DFT results

formula & symmetry & system & theory & ¹⁴N Fermi contact hyperfine constant [MHz] & nitrogen-14 anisotropic hyperfine parameter (A∥ − a)/2 [MHz] & quadrupolar coupling constant C_Q for nitrogen-14 [MHz] & η_EFG & N↑ − N↓ in the atom's Voronoi cell [electrons] & net s-electron spin within the atom's projector augmented-wave sphere [electrons] \\
\hline
InGaZnO₄ & P2/m & nitrogen at an interstitial site, Ga and Zn ordered in rows, charge +2, spin 1/2, about Cs symmetry, nucleus: N with 2 O at 1.33 to 1.36 Å and 1 In at 2.20 Å, part of the defect and with the most spin & DFT-HSE06 & 46.0 & 42.2 & 5.19 & 0.40 & 0.675 & 0.024 \\